compound, method, remark, binding energy of the free neutral atom to the sheet (positive if bound) [eV]
an adatom of Mn on free-standing monolayer 2H-WS2, rev-vdW-DF2, its spin or shape changed in this method; not checked against measurements, 0.64